Computed values

Formula; Case; Functional; Closest P-Si separation at the solute atom [Å]; Closest P-Ni separation at the solute atom [Å]; Bader charge of solute P [e]; Site volume of the P solute from Voronoi tessellation [Å³]
P_Ni at the (110) twin boundary of MnP-type NiSi; most energetically favourable site, 1 impurity atom per 0.68 nm²; r²SCAN; 2.26; 2.29; -1.38; 12.5